Calculated properties

Cd3MgSe6Zn2 [P3m1], (11-20)-plane biaxial strain: +1.6% by PBEsol → calculated smallest direct gap 0.628 eV
HgLiRbTe2 [Cmme] by PBEsol → transverse speed of sound in a polycrystal 1.050 km/s, elastic Debye temperature 109.0 K
InLaSi2 [P-3m1] by HSE06 → formation energy -0.44 eV/atom
Cu2In [Fd-3m] by HSE06 → volume 15.1 Å³/atom